Calculated properties

According to r2SCAN meta-GGA, Rh2YLaB2N2 in P4mm, tetragonal has a bulk modulus of 187 GPa.
At the r2SCAN meta-GGA level, Dy2Cu2In in P4/mbm shows a bulk modulus of 80 GPa.
According to r2SCAN meta-GGA, Ga7Pt3 in Im-3m, cubic has a bulk modulus of 129 GPa.
According to r2SCAN meta-GGA, PdAg2Au8 in C2/m has a bulk modulus of 147 GPa.
According to r2SCAN meta-GGA, Ag2O3 in Fdd2, orthorhombic has a bulk modulus of 95 GPa.
At the r2SCAN meta-GGA level, Mo2Nb2Ti5 in C2/m, monoclinic shows a bulk modulus of 146 GPa.
According to r2SCAN meta-GGA, In4Rh2LaCa in Amm2, orthorhombic has a bulk modulus of 78 GPa.
According to r2SCAN meta-GGA, Bi2FeZr6 in P-62m, hexagonal has a bulk modulus of 104 GPa.